Q: What does PBEsol+DMFT give for PdV$_{3}$N (space group Pm$\bar{3}$m, No. 221)?
A: The largest long-lived d-shell local moment in the paramagnetic state is 0.462 Bohr magnetons, the largest instantaneous d-shell moment m$_{inst}$ is 1.937 Bohr magnetons and the quasiparticle mass enhancement factor m*/m$_{b}$ is 1.612.

Q: What does PBEsol+DMFT give for ZnNiSi (space group Pmmm, No. 47)?
A: The largest long-lived d-shell local moment in the paramagnetic state is 0.041 Bohr magnetons, the largest instantaneous d-shell moment m$_{inst}$ is 0.925 Bohr magnetons and the quasiparticle mass enhancement factor m*/m$_{b}$ is 1.074.

Q: What does PBEsol+DMFT give for SnV$_{2}$ (space group I4/mmm, No. 139) (at p = 9 GPa)?
A: The largest long-lived d-shell local moment in the paramagnetic state is 0.207 Bohr magnetons, the largest instantaneous d-shell moment m$_{inst}$ is 1.902 Bohr magnetons and the quasiparticle mass enhancement factor m*/m$_{b}$ is 1.320.

Task: estimate the PBEsol+DMFT result for SnPtPd$_{2}$ (space group P4/mmm, No. 123).
Answer: largest long-lived d-shell local moment in the paramagnetic state 0.018 Bohr magnetons, largest instantaneous d-shell moment m$_{inst}$ 0.705 Bohr magnetons and quasiparticle mass enhancement factor m*/m$_{b}$ 1.036

Q: What does PBEsol+DMFT give for Cu$_{2}$Rh (space group Fd$\bar{3}$m, No. 227)?
A: The largest long-lived d-shell local moment in the paramagnetic state is 0.304 Bohr magnetons, the largest instantaneous d-shell moment m$_{inst}$ is 1.228 Bohr magnetons and the quasiparticle mass enhancement factor m*/m$_{b}$ is 1.348.

Q: What does PBEsol+DMFT give for ZnRuBa$_{2}$N (space group P4/mmm, No. 123)?
A: The largest long-lived d-shell local moment in the paramagnetic state is 0.045 Bohr magnetons, the largest instantaneous d-shell moment m$_{inst}$ is 1.457 Bohr magnetons and the quasiparticle mass enhancement factor m*/m$_{b}$ is 1.072.

Task: estimate the PBEsol+DMFT result for D019 WCo3 (space group P63/mmc) (-2% uniaxial strain along [0001]).
Answer: largest long-lived d-shell local moment in the paramagnetic state 0.206 Bohr magnetons, largest instantaneous d-shell moment m$_{inst}$ 1.456 Bohr magnetons and quasiparticle mass enhancement factor m*/m$_{b}$ 1.496

Q: What does PBEsol+DMFT give for Pt$_{2}$Ni$_{2}$W (space group C2/m, No. 12)?
A: The largest long-lived d-shell local moment in the paramagnetic state is 0.102 Bohr magnetons, the largest instantaneous d-shell moment m$_{inst}$ is 1.035 Bohr magnetons and the quasiparticle mass enhancement factor m*/m$_{b}$ is 1.245.

Q: What does PBEsol+DMFT give for NbO (space group Pm$\bar{3}$m, No. 221)?
A: The largest long-lived d-shell local moment in the paramagnetic state is 0.110 Bohr magnetons, the largest instantaneous d-shell moment m$_{inst}$ is 1.581 Bohr magnetons and the quasiparticle mass enhancement factor m*/m$_{b}$ is 1.129.

Q: What does PBEsol+DMFT give for RhRb$_{3}$H$_{6}$ (space group Fm$\bar{3}$m, No. 225) (-1.6% [110] uniaxial strain)?
A: The largest long-lived d-shell local moment in the paramagnetic state is 0.013 Bohr magnetons and the largest instantaneous d-shell moment m$_{inst}$ is 1.054 Bohr magnetons.

Q: What does PBEsol+DMFT give for GaCo$_{2}$Fe (space group Fm$\bar{3}$m, No. 225) (-0.75% [111] uniaxial strain)?
A: The largest long-lived d-shell local moment in the paramagnetic state is 2.597 Bohr magnetons and the largest instantaneous d-shell moment m$_{inst}$ is 2.798 Bohr magnetons.

Task: estimate the PBEsol+DMFT result for MoW$_{2}$S$_{6}$ (space group Cm, No. 8) ((001) biaxial strain, ε = -1.2%).
Answer: largest long-lived d-shell local moment in the paramagnetic state 0.000 Bohr magnetons and largest instantaneous d-shell moment m$_{inst}$ 1.718 Bohr magnetons

Q: What does PBEsol+DMFT give for W3Fe5 (space group P4/mmm)?
A: The largest long-lived d-shell local moment in the paramagnetic state is 1.513 Bohr magnetons and the largest instantaneous d-shell moment m$_{inst}$ is 2.168 Bohr magnetons.

Q: What does PBEsol+DMFT give for PdBaSb$_{2}$ (space group Cmcm, No. 63)?
A: The largest long-lived d-shell local moment in the paramagnetic state is 0.009 Bohr magnetons, the largest instantaneous d-shell moment m$_{inst}$ is 0.674 Bohr magnetons and the quasiparticle mass enhancement factor m*/m$_{b}$ is 1.007.

Q: What does PBEsol+DMFT give for RuSrO$_{3}$ (space group I4/mcm, No. 140) (+1% [001] uniaxial strain)?
A: The largest long-lived d-shell local moment in the paramagnetic state is 1.219 Bohr magnetons, the largest instantaneous d-shell moment m$_{inst}$ is 1.853 Bohr magnetons and the quasiparticle mass enhancement factor m*/m$_{b}$ is 2.652.

Q: What does PBEsol+DMFT give for Ta2MnRu (space group Fm-3m)?
A: The largest long-lived d-shell local moment in the paramagnetic state is 0.498 Bohr magnetons, the largest instantaneous d-shell moment m$_{inst}$ is 1.883 Bohr magnetons and the quasiparticle mass enhancement factor m*/m$_{b}$ is 1.285.